Simulation summary

DD-PBE0 gives tetragonal Al1 Cu2 In1 Se4 (I-4, No. 82) ((001)-plane biaxial strain: -0.75%) a calculated band-gap energy of 1.20 eV.
rev-vdW-DF2 gives ScTi3Ag4 (I4mm) a density of states within about 0.2 eV of the Fermi energy of 0.683 states/eV per atom.
HSE06 predicts that orthorhombic Ni1 V2 (Fmmm, No. 69) (+2% biaxial strain in (010), no Poisson relaxation) has a softest optical mode frequency at q = 0 (negative if unstable) of 116.8 cm⁻¹.
PBEsol predicts that rhombohedral F6 Mo1 Pb1 (R-3, No. 148) (remark: without LO-TO splitting) has a maximum zone-center phonon frequency (no LO-TO splitting) of 600 cm⁻¹.
HSE06 gives cubic Ba2 In1 Na1 (Fm-3m, No. 225) (remark: without LO-TO splitting) a maximum zone-center phonon frequency (no LO-TO splitting) of 122 cm⁻¹.
PBEsol predicts that Pt5Pd3 (R-3m) has an electron-phonon resistivity at 300 K of 9.7 μΩ·cm.
PBEsol gives Rb2AsCl5 (I4mm) (on the lattice of Rb2AsBr5) a mean clamped-ion dielectric constant of 2.688, an isotropically averaged refractive index n(λ → ∞) of 1.640 and a n_e − n_o of -0.145.
HSE06 gives tetragonal C4 Mo1 W4 (I4/m, No. 87) a density of states within about 0.2 eV of the Fermi energy of 0.456 states/eV per atom.
rSCAN gives Ni2AuCu3 (P4/mmm) (remark: doubtful: it includes the strain energy of another functional's geometry) an E_f of 0.05 eV atom⁻¹.
PBEsol+DMFT gives tetragonal Ga1 Mn1 Si1 (I4/mmm, No. 139) ((001)-plane biaxial strain: -1%) a calculated band-gap energy of 0.00 eV.
r²SCAN+rVV10 predicts that Zr2TiS3Se3 (P3m1) (remark: without LO-TO splitting) has a maximum zone-center phonon frequency (no LO-TO splitting) of 343 cm⁻¹.
TASK predicts that anticotunnite Mg2Ge has a density of states within about 0.4 eV of the Fermi energy of 0.065 states/eV per atom.
OFR2 gives cubic Co2 Si1 (Fm-3m, No. 225) a net magnetization of 0.12 μ_B/atom.
MACE-MPA-0 (machine-learned potential) gives hexagonal Al3 Cu2 La1 (P6/mmm, No. 191) a modulus of rigidity (Hill average) of 49.33 GPa, a VRH Young's modulus of 124.2 GPa, an elastic stiffness coefficient c11 of 136.4 GPa, an elastic stiffness coefficient c12 of 51.90 GPa, an elastic stiffness coefficient c13 of 59.84 GPa and an elastic stiffness coefficient c33 of 158.4 GPa.
SevenNet-0 (machine-learned potential) predicts that cubic Ba2 Fe1 O6 Sc1 (Fm-3m, No. 225) (remark: not the ground state) has a mean atomic volume of 13.3 Å³/atom.
PBEsol gives tetragonal Cl6 Ir1 K1 Rb2 (I4/m, No. 87) a softest optical mode frequency at q = 0 (negative if unstable) of 13.36 cm⁻¹, a mean clamped-ion dielectric constant of 3.061 and an isotropically averaged refractive index n(λ → ∞) of 1.750.
r²SCAN+SOC gives Zr2NbAu (P4/mmm) a mean atomic volume of 19.9 Å³/atom.
LDA gives trigonal Cl6 Cs1 Li1 Te1 (P312, No. 149) (pressurized to 2 GPa) a mean atomic volume of 27.6 Å³/atom.
r²SCAN+SOC gives orthorhombic Hf1 Zn5 (Cmmm, No. 65) an E_f of -0.13 eV atom⁻¹.
HSE06 predicts that rhombohedral F6 Mo1 V1 (R-3, No. 148) (+2.25% [11-20] uniaxial strain) has a softest optical mode frequency at q = 0 (negative if unstable) of 91.01 cm⁻¹.
SOGGA11 gives Ce2Mn2SiGe (P4mm) a density of states within about 0.4 eV of the Fermi energy of 1.851 states/eV per atom and an enthalpy of mixing ΔH_mix from the P4/nmm end members CeMnSi and CeMnGe of 1.571 meV per atom.
LDA gives TiTaMo2 (F-43m) a density of states within about 0.2 eV of the Fermi energy of 1.013 states/eV per atom and a ⟨v_F⟩ of 5.546 10⁵ m/s.
SCAN+rVV10 gives rhombohedral Cl1 Cs1 F6 (R-3m, No. 166) an E_f of -1.38 eV atom⁻¹.
PET-MAD-S 1.6 (machine-learned potential) gives rhombohedral Ca1 Cd2 S4 Zn1 (R3m, No. 160) (remark: doubtful: the cell is unstable against strain in DFT) an elastic stiffness coefficient c44 of 0.60 GPa and a Poisson's ratio (Voigt–Reuss–Hill average) of 0.444.